Calculated properties

1. rhombohedral MgAcSnBr (R-3m): rVV10 (remark: without LO-TO splitting) top zone-centre optical mode 227 cm⁻¹
2. rhombohedral CdIn4P4Se (R3m): GGA-PBEsol (remark: without LO-TO splitting) top zone-centre optical mode 323 cm⁻¹